With DFT (r2SCAN), we obtain for Na2MgO2 (space group Immm) a density of 2.44 g cm⁻³, an energy relative to competing phases of 170 meV per atom and an atomization energy per atom of 3.74 eV per atom.

Calculations on cubic PaCu3Se4 (space group P-43m) with r²SCAN+rVV10 yield a density of 6.23 g cm⁻³, an energy relative to competing phases of 297 meV per atom and an atomization energy per atom of 4.19 eV per atom.

With DFT (r2SCAN), we obtain for orthorhombic platinum(II) sulfate (space group Pccm) a B_0 of 46 GPa.

With r²SCAN+rVV10, we obtain for the (001) surface of BaAc2GeSe2 (space group Pmmn) a surface energy per unit area of 0.65 J/m^2.

With DFT (r2SCAN), we obtain for orthorhombic IrW (space group Pmma) a shear modulus G of 197 GPa and a tensile modulus of 499 GPa.

With DFT (r2SCAN), we obtain for hexagonal Pd4SrB (space group P6/mmm) a ΔH_f of -0.55 eV per atom.

Calculations on monoclinic Mn11Na4O24 (space group C2/m) with r²SCAN+U yield a ΔH_f of -1.88 eV per atom.

With hybrid DFT (HSE06), we obtain for tetragonal CuNaSe (space group P4/nmm) a computed E_g^dir of 1.22 eV.

Calculations on X2 phase yttrium orthosilicate with r²SCAN (on a learned potential's structures, which DFT didn't relax again where its forces were small, with any size correction from that potential's own relaxations) yield an interstitial Cu migration barrier along the lowest-energy path of 0.96 eV.

With DFT (r2SCAN), we obtain for tetragonal Al2BiSbO6 (space group P-4) a cell volume per atom of 12.6 A^3/atom.

With hybrid DFT (HSE06), we obtain for Na2SiTeSe2 (space group Cmc21) a computed E_g^dir of 2.92 eV and a bandgap calculated with spin–orbit coupling (SOC) of 2.77 eV.

With DFT (r2SCAN), we obtain for the (30-32) facet of hexagonal TaHfYB6 (space group P-6m2) a surface energy per unit area of 2.76 J/m^2.

With DFT (r2SCAN), we obtain for trigonal Al3Ag2C (space group P-3m1) a ΔH_f of 0.00 eV per atom.

Calculations on rhombohedral Sr3VO8As (space group R3) with r²SCAN, of the electrons alone, at long wavelengths yield a double refraction of 0.012 and an optical refractive index of 1.835.

Calculations on orthorhombic Ag2PdSe (space group Cmcm) with r²SCAN+rVV10 yield a ΔH_f of -0.15 eV per atom.

Calculations on YInTe2 (space group P63/mmc) with r²SCAN+rVV10 yield a cell volume per atom of 33.4 A^3/atom.

Calculations on a neutral missing nitrogen atom (VN) in tetragonal dimolybdenum nitride (space group I4_1/amd) (N-rich) with DFT (r2SCAN) yield a formation energy of 0.48 eV.

With DFT (r2SCAN), we obtain for the (001) surface of LaNi2P2 (space group I4/mmm) (no spin) a surface energy per unit area of 1.21 J/m^2.

Calculations on the (001) surface of LaAg35 (space group P4/mmm) with DFT (r2SCAN) yield a surface energy per unit area of 0.93 J/m^2.

With PET-MAD, on structures that it relaxed and DFT didn't, we obtain for the (111) facet of monoclinic VSc7O12 (space group C2/c) (remark: on (111), next to Sc and V) a dissociative adsorption barrier of gas-phase H2 (MLIP, on MLIP-relaxed structures) of 1.47 eV, a H2 dissociation barrier from the adsorbed state, with energies and relaxed structures from a machine-learned interatomic potential of 1.63 eV, an E_TS for H2 dissociation (relaxed and evaluated with an ML potential) of 1.47 eV and a dissociative adsorption energy of H2 with fragments on neighboring sites, relaxed and evaluated with a machine-learned potential of 1.22 eV.

With DFT (r2SCAN), we obtain for orthorhombic FeTa2Ge6 (space group Immm) a magnetic moment per atom of 0.19 Bohr magnetons per atom.

With r²SCAN+rVV10, we obtain for ZnTiN2 (space group P21) a density of 4.92 g cm⁻³, an energy relative to competing phases of 35 meV per atom and an atomization energy per atom of 5.12 eV per atom.

With DFT (r2SCAN), we obtain for tetragonal CoFe2Mn (space group I4/mmm) a ΔH_f of 0.04 eV per atom.

Calculations on HgBeSiO4 (space group I-4) with DFT (r2SCAN) yield a magnetic moment per atom of 0.00 Bohr magnetons per atom.

With r²SCAN+rVV10, we obtain for monoclinic SnTh4Y2Se12 (space group C2/m) (element: Se) a Se vacancy formation energy E_vac at the surface of 4.63 eV.

With DFT (r2SCAN), we obtain for triclinic Cs5SbTe4O4F26 (space group P1) a cell volume per atom of 18.2 A^3/atom.

Calculations on trigonal Ba4Li3CsAs3 (space group P3m1) with r²SCAN+rVV10 yield a computed energy gap of 0.00 eV.

With r²SCANh, we obtain for Sr8Sn7AsO24 (space group P1) a ΔH_f of -2.41 eV per atom.

With PET-MAD corrected by r²SCAN, by classical dynamics, we obtain for alpha-trisodium phosphate (element: Na, temperature: 600, vacancies: 2) an activation energy for Na diffusion with 2% Na vacancies from MD with a DFT-corrected potential of 0.32 eV.

Calculations on orthorhombic Re2W4SrN9 (space group Amm2) with DFT (r2SCAN) yield a ΔH_f of -0.53 eV per atom.

Calculations on a hydrogen interstitial (H_{i}) in β-molybdenum digermanide with DFT (r2SCAN) yield an E_b of one added H atom of -1.06 eV, a relaxation volume of one H interstitial of 3.9 Å³ and a Δμ_tot of the cell upon incorporation of a single H atom of 0.00 μB.

With DFT (r2SCAN), we obtain for trigonal Ta4Hf3Ba8O24 (space group P-3m1) a shear modulus G of 76 GPa and a tensile modulus of 194 GPa.